DFT results

Formula & Space group & System & Functional & Thermopower S with 1e+18 carriers/cm³ at 300 K [μV K⁻¹] & Thermopower S with 1e+19 carriers/cm³ at 300 K [μV K⁻¹] & Thermopower S with 1e+20 carriers/cm³ at 300 K [μV K⁻¹] & Thermopower S with 1e+21 carriers/cm³ at 300 K [μV K⁻¹] \\
\hline
ZnAlON & Pmc21 & holes & HSE06 + spin-orbit coupling & 602 & 405 & 222 & 77 \\
V$_{2}$Pd$_{3}$S$_{8}$ & No. 164 & positive charge carriers (holes) & HSE06 + spin-orbit coupling & 636 & 438 & 244 & 77 \\